Crystal; Space group; Case; Theory; Result
ordered AlSb₀.₂₅As₀.₇₅; #215; -; PBEsol+D3(BJ); calculated smallest direct gap 0.608 eV
MoCoNi2; F-43m; -; EAM (force field); compression modulus 154 GPa
Ni₅PdFeRe; #123; -; AM05; "electronic DOS in a window of about ±0.2 eV centered on the Fermi energy 1.377 states/eV per atom; spin polarization near the Fermi level -36.29 %; max. atomic spin moment ms 3.011 μ_B"
ZnCd₅O₆; #164; at 5 GPa; r2SCAN meta-GGA; "length of lattice vector a 3.248 Å; c-axis lattice parameter 16.04 Å; density 8.198 g cm⁻³; average nearest-neighbor distance ⟨dNN⟩ 2.290 Å; min. Zn–1NN distance 2.182 Å; longest Zn–neighbour distance in the first coordination sphere 2.182 Å"